{"formula": "the gas-phase reaction OCHNCO → NCHO + CO", "xc": "r2SCAN+rVV10//PBE0-D3(BJ)", "remark": "not checked against measurements", "298 K enthalpy of reaction [kJ/mol]": 379.9}
{"formula": "B-doped wurtzite Al0.67Sc0.33N with B on 8.33% of cation sites", "case": "(0001) film at +1% biaxial strain, one quasi-random Al28Sc16B4N48 cell, single domain", "xc": "PBEsol", "remark": "not checked against measurements", "piezoelectric tensor component e33 [C/m2]": 2.86, "piezoelectric tensor component e31 [C/m2]": -0.81, "piezoelectric tensor component e15 [C/m2]": -0.19, "piezoelectric stress constant e31,f of a clamped thin film [C/m2]": -3.07}
{"formula": "Rh (fcc) sigma-3 (111)[1-10] symmetric tilt grain boundary containing Cl", "case": "substituting for Rh 2.2 Å from the boundary plane, one solute atom per 0.75 nm²", "xc": "r²SCAN", "remark": "this method missed its lab check", "segregation energy relative to a substitutional site in bulk Rh (negative = favorable segregation) [eV]": -0.05}
{"formula": "reaction MoI* + H* → Mo* + HI* on Si-terminated Mo3Si(110)", "xc": "optB88-vdW//rev-vdW-DF2", "remark": "the same calculation in rev-vdW-DF2 missed its lab check; probably too high; no saddle, and the path may rise further", "peak energy of the proposed reaction pathway with respect to the separately adsorbed reactants [eV]": 1.87}
{"formula": "reaction Al(CH3)(Cp)* → Al(CH3)* + (Cp)* on Al/Rh-terminated RhAl(110)", "xc": "harmonic transition-state theory on r2SCAN+rVV10//rev-vdW-DF2", "remark": "the same calculation in rev-vdW-DF2 missed its lab check on barriers", "log10 of the forward rate constant in s⁻¹ at 200 °C": 9.7, "log10 of the forward rate constant in s⁻¹ at 300 °C": 10.3, "log10 of the forward rate constant in s⁻¹ at 400 °C": 10.8, "log10(k_rev/s⁻¹) at 300 °C, per site at unit coverages": 9.7}
{"formula": "IrAl", "sg": "Pm-3m, #221", "case": "Ru_Ir", "xc": "PBEsol + defect scattering theory", "remark": "not checked against measurements; may not be converged with the cell's size; spin-orbit coupling would change it", "residual resistivity per atomic percent in the dilute limit [μΩ cm per at.%]": 0.798}
{"formula": "reaction TiCl* → Ti* + Cl* on Si-terminated TiSi(210) (axes b < c < a)", "xc": "optB88-vdW//rev-vdW-DF2", "remark": "the same calculation in rev-vdW-DF2 missed its lab check; the saddle has no imaginary mode on a rigid slab; the top lies below the separated reactants or products", "E_TS − E_IS, with the adsorbed reactant as initial state [eV]": 0.91}
{"formula": "the gas-phase reaction Al(CH3)2Cl → Al(CH2)Cl + CH4", "xc": "r2SCAN-D4//PBE0-D3(BJ)", "remark": "the same calculation in ωB97M-V missed its lab check on main-group barriers", "transition-state enthalpy relative to reactants at 298 K, one step [kJ/mol]": 317.6}
{"formula": "SiHF_ad → SiH_ad + F_ad on IrSi (011) (Si-terminated, axes b < a < c)", "xc": "rev-vdW-DF2", "r(F···Si) of the scissile bond in the transition structure [Å]": 2.39, "magnitude of the TS imaginary frequency with the slab atoms held fixed [cm-1]": 28, "net Bader charge of the adsorbate at the transition state [e]": 0.32, "E_ZPE(TS) − E_ZPE(IS) [eV]": -0.03}
{"formula": "hydroxylated bixbyite In2O3(111), with 3.4 bridging OH per nm²", "case": "band of the O-H stretch of weakly hydrogen-bonded OH bonded to three In (the higher in wavenumber of 2 such; one mode per cell) at the reacting site after the step O-H* + HfCl4 → O-HfCl3* + HCl, 1.8 nm² cell", "xc": "PBEsol", "remark": "such values missed their lab check in r2SCAN+rVV10; the product may have lower forms", "ν̃_harm [cm-1]": 3436}
{"formula": "4H-carborundum", "sg": "P63mc, #186", "case": "V_C, 4H polytype, charge +1, spin 1/2, on the quasi-cubic site of C, about Cs symmetry, nucleus: Si with 3 C at 1.86 to 1.90 Å, 3.24 Å from the atom with the most spin, mean of 2 alike", "xc": "HSE06", "net unpaired spin inside the atomic Voronoi polyhedron [electrons]": 0.145, "PAW-sphere s spin population of the atom [electrons]": 0.013, "integrated p spin density inside the atomic PAW sphere [electrons]": 0.044, "d-projected spin magnetization within the atom's PAW sphere [electrons]": 0.006}
{"formula": "HfZrO4", "sg": "P21", "case": "Y on Zr's site, an ordered alloy, in the growth that favours it most, with chemical potentials relative to the elements of -8.3 eV for Y and -9.04 eV for Zr", "xc": "r2SCAN with HSE06 band edges + a polaron self-interaction correction", "remark": "not checked against measurements", "E_f(q = 0, E_F = E_VBM) [eV]": 1.84}